r²SCAN gives Li3Mn2N2 (Pmma) a calculated band gap of 0.00 eV. r²SCAN predicts that WMnB (Pnma) has a bulk modulus of 307 GPa. r²SCAN+rVV10 gives a neutral vacancy on the tellurium sublattice (V_Te) in Tm6C3Te2 (C2/m) (remark: 4f moments left out) a change of the net moment by a vacancy of 0.65 μB. r²SCAN+rVV10 predicts that MoSi2N4 (R3m) has a formation energy of -1.16 eV per atom.